ωB97X-D3(BJ) gives the insertion reaction RuOF$_{4}$ + SiCl$_{2}$ → RuO(SiCl$_{2}$F)F$_{3}$ in the gas phase a reacting Ru-F bond length in reactant 1 of 1.83 Å, a Mayer bond order in reactant 1 of the Ru–F bond involved in the reaction of 0.83 and a Ru Hirshfeld charge (first reactant) of 1.00 e.